{"compound": "Si (Fd-3m) substitutionally doped with 1.5×10²¹ cm⁻³ Sb (3.12 at.%)", "system": "neutral dopants in a periodic supercell, undoped r2SCAN lattice parameters, without SOC", "method": "r²SCAN", "remark": "not checked against measurements", "height of the Fermi level above the conduction band bottom for rigid-band doping of the pure crystal to the same free-electron density [eV]": 0.349, "electronic density of states at EF from the undoped band structure, rigidly filled with the same number of conduction electrons [per eV per cm³]": 7.8e+21}